Simulation summary

1. AuSn intermetallic (P6₃/mmc), NiAs-type structure, in shear on (0001) along [1-100], other stresses relaxed: r²SCAN volume change (at 14% shear strain) 1.3 %, volume change (at 17.5% shear strain) 2.2 %
2. indium-doped ZrO₂, antipolar orthorhombic phase (Pbca), 6.25% of cation sites doped, 1.56% of oxygen sites vacant as compensation, clamped to the polar phase's (001) plane at -2% biaxial strain, in its own lowest orientation, one quasi-random Zr30In2O63 cell: HSE06 on r2SCAN+rVV10 geometries (remark: not checked against measurements) calculated band gap (counting any defect levels) 4.96 eV
3. amorphous In-Zn-O with In:Zn = 1:5, Zn atom (bonded to 4 O; 3.21 Å from the defect) at an O vacancy holding two H (charge 0; as two H on metals; the missing O was bonded to 2 In and 2 Zn; nearest metals Zn at 2.1 Å, Zn at 2.1 Å, In at 2.2 Å, In at 2.8 Å and Zn at 3.2 Å): LAK on r2SCAN geometries (remark: such values missed their lab check; a learned potential made the glass) quadrupole coupling C_Q of ⁶⁷Zn 17.2 MHz
4. Cr atom at the [1-210]-axis symmetric tilt grain boundary on the (20-21) plane of hcp Ru, one solute atom per 0.72 nm²: GGA-PBEsol (remark: only its sign in r2SCAN was checked against measurements) Rice-Wang change in the work of separation per solute atom (negative if embrittling) (solute at its most stable site on either fracture surface) 0.01 eV